DFT results

tetragonal TiPbN2 (space group P4/nmm)
functional: PET-OMAD-S (machine-learned potential)
min. optical phonon freq. at Γ (imag. as negative): 11.59 1/cm

CsCl-type ruthenium monosilicide (space group Pm-3m)
functional: PBE
remark: doubtful
DOS near EF (about ±0.2 eV): 0.140 states/eV per atom

trigonal HfSi4C5 (space group P3m1)
functional: GFN1-xTB (tight binding)
conduction-band effective mass: 4.20 mₑ

orthorhombic ordered W0.5Mo0.5Se2 (space group Pmma), (001)-plane biaxial strain: -0.5%
functional: r2SCAN+D3(BJ)
average volume per atom: 20 Å3/atom

ordered W0.5Mo0.5S2, sheet, under an in-plane biaxial strain of -1%
functional: HSE06
calculated min. direct gap: 2.360 eV

Mn2TeSe2O8 (space group C2/c)
functional: PBE+U
unit-cell parameter a: 13.30 Å
b-axis lattice constant: 5.496 Å
length of lattice vector c: 12.14 Å
conventional unit cell angle β: 99.20 deg

orthorhombic Al5Ti3 (space group Pmmm)
functional: r2SCAN
distance from titanium to the furthest atom in its first coordination sphere: 2.935 Å

monoclinic ordered Hf0.5Zr0.5VS4 (space group P2/m), spin-restricted
functional: PBE+D3(BJ)
relative energy vs. FM start: 54.45 meV per V atom